Simulation summary

Task: estimate the DFT (PBEsol) result for CsRbTiF6 (P3m1).
Answer: V/N 17.2 Å^3/atom